Calculated properties

Q: What does r²SCAN give for cubic BiBa2TeO6 (Fm-3m, cubic)?
A: The real part of the dielectric constant at a wavelength of 633 nm is 5.1 and the absorptive part ε2 of the complex permittivity for 633 nm light is 0.59.

Q: What does r²SCAN give for tetragonal yttrium platinum copper phosphide Y2Pt4CuP3 (P-4m2, tetragonal)?
A: The real part of the dielectric constant at a wavelength of 633 nm is 4.1 and the absorptive part ε2 of the complex permittivity for 633 nm light is 14.

Task: estimate the r2SCAN+rVV10 result for monoclinic barium tin antimonide Ba3Sn2Sb4 (C2/m, monoclinic).
Answer: real part of the dielectric constant at a wavelength of 633 nm 13 and absorptive part ε2 of the complex permittivity for 633 nm light 14

Task: estimate the r²SCAN result for monoclinic La-Ir-Pt compound La4IrPt2 (C2/m, monoclinic).
Answer: real part of the dielectric constant at a wavelength of 633 nm -1.0 and absorptive part ε2 of the complex permittivity for 633 nm light 16

Task: estimate the r²SCAN result for Ti2FeAu (P4/mmm).
Answer: real part of the dielectric constant at a wavelength of 633 nm 1.1 and absorptive part ε2 of the complex permittivity for 633 nm light 16

Q: What does r2SCAN+rVV10 give for rhombohedral Sb2Po2S (R-3m, rhombohedral)?
A: The real part of the dielectric constant at a wavelength of 633 nm is 14 and the absorptive part ε2 of the complex permittivity for 633 nm light is 48.

Q: What does r²SCAN give for Zr4BiAsP2 (P-6m2)?
A: The real part of the dielectric constant at a wavelength of 633 nm is 5.3 and the absorptive part ε2 of the complex permittivity for 633 nm light is 20.

Task: estimate the r2SCAN+U result for trigonal silver manganese chloride AgMn2Cl6 (P-31m, trigonal).
Answer: real part of the dielectric constant at a wavelength of 633 nm 2.4 and absorptive part ε2 of the complex permittivity for 633 nm light 0.66

Q: What does r²SCAN give for hexagonal indium titanium nitride InTi3N2 (P6_3/mmc, hexagonal)?
A: The real part of the dielectric constant at a wavelength of 633 nm is -5.4 and the absorptive part ε2 of the complex permittivity for 633 nm light is 25.

Q: What does r²SCAN give for rhombohedral zinc indium phosphide ZnInP (R-3m, rhombohedral)?
A: The real part of the dielectric constant at a wavelength of 633 nm is 8.2 and the absorptive part ε2 of the complex permittivity for 633 nm light is 32.

Task: estimate the r²SCAN result for orthorhombic Sr-Ag-Ga compound Sr3AgGa2 (Cmmm, orthorhombic).
Answer: real part of the dielectric constant at a wavelength of 633 nm -8.1 and absorptive part ε2 of the complex permittivity for 633 nm light 9.5

Q: What does r²SCAN give for tetragonal Mo-Be compound MoBe12 (I4/mmm, tetragonal)?
A: The real part of the dielectric constant at a wavelength of 633 nm is -3.8 and the absorptive part ε2 of the complex permittivity for 633 nm light is 14.

Task: estimate the r²SCAN result for rhombohedral La-Mg-Zn compound LaMgZn17 (R3m, rhombohedral).
Answer: real part of the dielectric constant at a wavelength of 633 nm -18 and absorptive part ε2 of the complex permittivity for 633 nm light 40

Q: What does r²SCAN give for orthorhombic W-Ru-Ir compound W5RuIr6 (Immm, orthorhombic)?
A: The real part of the dielectric constant at a wavelength of 633 nm is 3.7 and the absorptive part ε2 of the complex permittivity for 633 nm light is 34.

Task: estimate the r²SCAN result for SrPt5Al2 (Immm).
Answer: real part of the dielectric constant at a wavelength of 633 nm 1.6 and absorptive part ε2 of the complex permittivity for 633 nm light 24

Task: estimate the r²SCAN result for ScZrCr4 (I-4m2).
Answer: real part of the dielectric constant at a wavelength of 633 nm 3.4 and absorptive part ε2 of the complex permittivity for 633 nm light 23

Q: What does r²SCAN give for HfZrZn (Fmmm)?
A: The real part of the dielectric constant at a wavelength of 633 nm is -5.6 and the absorptive part ε2 of the complex permittivity for 633 nm light is 25.

Q: What does r²SCAN give for tetragonal calcium lanthanum silicide CaLa2Si2 (P4/mbm, tetragonal)?
A: The real part of the dielectric constant at a wavelength of 633 nm is 2.2 and the absorptive part ε2 of the complex permittivity for 633 nm light is 21.

Q: What does r²SCAN give for Pt2AuZn6 (Immm)?
A: The real part of the dielectric constant at a wavelength of 633 nm is -16 and the absorptive part ε2 of the complex permittivity for 633 nm light is 16.

Task: estimate the r2SCAN+rVV10 result for InSn4Te5 (Immm).
Answer: real part of the dielectric constant at a wavelength of 633 nm -24 and absorptive part ε2 of the complex permittivity for 633 nm light 53

Q: What does r²SCAN give for monoclinic Y-Pd-Au compound Y2Pd3Au4 (C2/m, monoclinic)?
A: The real part of the dielectric constant at a wavelength of 633 nm is 1.0 and the absorptive part ε2 of the complex permittivity for 633 nm light is 14.

Q: What does r²SCAN give for tetragonal Pd-Cu-Ag compound Pd4CuAg4 (I4/mmm, tetragonal)?
A: The real part of the dielectric constant at a wavelength of 633 nm is -7.1 and the absorptive part ε2 of the complex permittivity for 633 nm light is 15.

Q: What does r²SCAN give for orthorhombic titanium tantalum boride Ti2Ta3B6 (Cmmm, orthorhombic)?
A: The real part of the dielectric constant at a wavelength of 633 nm is 1.9 and the absorptive part ε2 of the complex permittivity for 633 nm light is 19.

Q: What does r2SCAN+rVV10 give for orthorhombic Sn-Bi compound SnBi (Imm2, orthorhombic)?
A: The real part of the dielectric constant at a wavelength of 633 nm is -31 and the absorptive part ε2 of the complex permittivity for 633 nm light is 15.